Simulation summary

r2SCAN meta-GGA run on C [Fd-3m], in shear on (110) along [1-10], other stresses relaxed finished: length of the most stretched C–C bond at 17.5% shear strain = 1.563 Å, length of the most stretched C–C bond at 21% shear strain = 1.573 Å, length of the most stretched C–C bond at 24.5% shear strain = 1.585 Å, length of the most stretched C–C bond at 28% shear strain = 1.600 Å, length of the most stretched C–C bond at 31.5% shear strain = 1.617 Å, length of the most stretched C–C bond at 35% shear strain = 1.636 Å